LiAlHf2O6 (space group Pmm2) / PBEsol (remark: doubtful) / hole effective mass (harmonic mean over directions) 1.900 m0
Cd4HfSnO8 (space group P2/m, No. 10), under 2.5 GPa pressure / TPSS (remark: doubtful) / hole effective mass (harmonic mean over directions) 2.112 m0